monoclinic hafnium oxide (P2₁/c), N–Al complex (N_O–Al_Hf), charge +3, spin 1/2, on the O site with 3 Hf at a mean 2.08 Å, about C1 symmetry, nucleus: O with 1 N at 1.35 Å and 2 Hf at 2.16 to 2.29 Å, 1.35 Å from the atom with the most spin; r²SCAN on HSE06 geometries (remark: in a test radical the isotropic part was over 25% off the all-electron value); ¹⁷O hyperfine coupling (A_xx + A_yy + A_zz)/3 -18.7 MHz; b(¹⁷O) in A∥ = a + 2b -21.0 MHz
hexagonal germanium dioxide, B substitutional on Ge, charge +1, spin 1, about C1 symmetry, nucleus: O with 1 B at 1.44 Å and 1 Ge at 1.81 Å, 2.41 Å from the atom with the most spin; DD-PBE0 on HSE06 geometries (remark: a lower, rearranged state exists); ¹⁷O hyperfine coupling (A_xx + A_yy + A_zz)/3 -20.7 MHz; b(¹⁷O) in A∥ = a + 2b -26.9 MHz; atomic spin population (Voronoi partitioning) 0.418 electrons
alpha-quartz SiO2 (P3221), C on O's site next to Ge on Si's site, charge -1, spin 1/2, about C1 symmetry, nucleus: O with 2 Si at 1.60 to 1.65 Å, 2.81 Å from the atom with the most spin; DD-PBE0 on HSE06 geometries; ¹⁷O hyperfine coupling (A_xx + A_yy + A_zz)/3 -8.93 MHz; b(¹⁷O) in A∥ = a + 2b -4.78 MHz; C_Q(¹⁷O) -5.14 MHz; atomic spin population (Voronoi partitioning) 0.028 electrons
hexagonal La2O3 (P-3m1), vacancy of O next to interstitial H, charge -2, spin 3/2, on the O site with 4 La at a mean 2.39 Å, about C3v symmetry, nucleus: O with 4 La at 2.33 to 2.43 Å, 4.65 Å from the atom with the most spin, mean of 6 alike; r²SCAN on HSE06 geometries (remark: the ground state is unsure; in a test radical the isotropic part was over 25% off the all-electron value); ¹⁷O hyperfine coupling (A_xx + A_yy + A_zz)/3 -0.97 MHz; b(¹⁷O) in A∥ = a + 2b -0.63 MHz
ZnO (zinc oxide), vacancy–F complex (V_Zn–F_O), charge 0, spin 1/2, about C1 symmetry, nucleus: O with 4 Zn at 1.96 to 1.99 Å, 3.02 Å from the atom with the most spin; DD-PBE0 on HSE06 geometries; ¹⁷O hyperfine coupling (A_xx + A_yy + A_zz)/3 -3.29 MHz; b(¹⁷O) in A∥ = a + 2b -5.68 MHz; C_Q(¹⁷O) -0.54 MHz; atomic spin population (Voronoi partitioning) 0.030 electrons
InGaZnO4 (P2/m), N on O's site, Ga and Zn ordered in rows, charge +1, spin 1, on the O site with 2 Ga and 2 Zn at a mean 1.99 Å, about Cs symmetry, nucleus: O with 2 Ga at 1.88 to 1.94 Å and 1 Zn at 2.05 Å, 2.83 Å from the atom with the most spin, mean of 2 alike; DD-PBE0 on HSE06 geometries (remark: this charge is never the stable one); ¹⁷O hyperfine coupling (A_xx + A_yy + A_zz)/3 -6.35 MHz; b(¹⁷O) in A∥ = a + 2b -4.87 MHz; atomic spin population (Voronoi partitioning) 0.056 electrons
α-alumina (R-3c), C substitutional on Al, charge +3, spin 1, about C1 symmetry, nucleus: O with 4 Al at 1.88 to 2.05 Å, 2.41 Å from the atom with the most spin; DD-PBE0 on HSE06 geometries; ¹⁷O hyperfine coupling (A_xx + A_yy + A_zz)/3 -15.9 MHz; b(¹⁷O) in A∥ = a + 2b -15.2 MHz; C_Q(¹⁷O) -1.26 MHz; atomic spin population (Voronoi partitioning) 0.173 electrons
monoclinic zirconia, Cu substitutional on Zr, charge 0, spin 1/2, about C1 symmetry, nucleus: O with 2 Zr at 2.08 to 2.11 Å and 1 O at 2.38 Å, with the most spin; DD-PBE0 on HSE06 geometries; ¹⁷O hyperfine coupling (A_xx + A_yy + A_zz)/3 -40.2 MHz; b(¹⁷O) in A∥ = a + 2b -118 MHz; C_Q(¹⁷O) -13.0 MHz; atomic spin population (Voronoi partitioning) 0.771 electrons
beta-gallium oxide, W substitutional on Ga, charge +2, spin 1/2, on the Ga site with 6 O at a mean 2.00 Å, about Cs symmetry, nucleus: O with 2 Ga at 1.89 to 2.04 Å and 1 W at 1.93 Å, 1.93 Å from the atom with the most spin, mean of 2 alike; DD-PBE0 on HSE06 geometries; ¹⁷O hyperfine coupling (A_xx + A_yy + A_zz)/3 3.43 MHz; b(¹⁷O) in A∥ = a + 2b -7.24 MHz; atomic spin population (Voronoi partitioning) 0.050 electrons
MgO (magnesium oxide), P substitutional on O, charge +2, spin 1/2, about C2 symmetry, nucleus: O with 1 P at 1.74 Å and 4 Mg at 2.07 to 2.26 Å, 1.74 Å from the atom with the most spin; HSE (remark: this charge is never the stable one); ¹⁷O hyperfine coupling (A_xx + A_yy + A_zz)/3 -2.53 MHz; b(¹⁷O) in A∥ = a + 2b -7.69 MHz; C_Q(¹⁷O) -8.84 MHz; EFG asymmetry parameter η 0.02; atomic spin population (Voronoi partitioning) 0.041 electrons; l = 0 projected spin population in the atom's PAW sphere 0.001 electrons
anatase titanium dioxide, Cu substitutional on Ti, charge 0, spin 3/2, about C2v symmetry, nucleus: O with 2 Ti at 1.92 Å and 1 Cu at 1.97 Å, 1.97 Å from the atom with the most spin; HSE (remark: a lower, rearranged state exists); ¹⁷O hyperfine coupling (A_xx + A_yy + A_zz)/3 -18.6 MHz; b(¹⁷O) in A∥ = a + 2b -12.0 MHz; atomic spin population (Voronoi partitioning) 0.213 electrons; l = 0 projected spin population in the atom's PAW sphere 0.008 electrons; p-orbital spin population in the atom's PAW sphere 0.181 electrons
ordered Hf₀.₅Zr₀.₅O₂ (Pc), oxygen–hafnium divacancy (V_O–V_Hf), polar orthorhombic phase, Hf and Zr in alternate (001) planes, charge -3, spin 1/2, on the O site with 2 Hf and 1 Zr at a mean 2.11 Å, about C1 symmetry, nucleus: O with 2 Hf at 2.10 to 2.32 Å and 2 Zr at 2.14 to 2.25 Å, 2.25 Å from the atom with the most spin; HSE; ¹⁷O hyperfine coupling (A_xx + A_yy + A_zz)/3 -16.4 MHz; b(¹⁷O) in A∥ = a + 2b -4.74 MHz; C_Q(¹⁷O) -1.17 MHz; EFG asymmetry parameter η 0.86; atomic spin population (Voronoi partitioning) 0.078 electrons; l = 0 projected spin population in the atom's PAW sphere 0.002 electrons